Calculations on Y₂CuSn₆(010) (space group Cmmm, No. 65) with r²SCAN yield a surface energy of 0.82 J/m².
Calculations on MnFe₂Co₃(101̄0) (space group P3̄m1, No. 164) with r²SCAN yield a surface energy of 2.82 J/m².
With r²SCAN, we obtain for Ag₂ZnGeTe₄(101) (space group I4̄, No. 82) a surface energy of 0.29 J/m².
Calculations on BaRhP(221) (space group P2₁3, No. 198) with r²SCAN yield a surface energy of 0.97 J/m².
With r²SCAN, we obtain for Cu₂SiSeS₂(121) (space group Imm2, No. 44) (remark: may be polar) a surface energy of 0.47 J/m².
With r²SCAN, we obtain for ZrIn(101) (space group P4/mmm, No. 123) a surface energy of 1.34 J/m².
With r²SCAN, we obtain for WSb₁₄O₂₄(1̄11) (space group P1, No. 1) a surface energy of 0.14 J/m².
With r²SCAN, we obtain for CuSiON(001) (space group Cmce, No. 64) a surface energy of 1.82 J/m².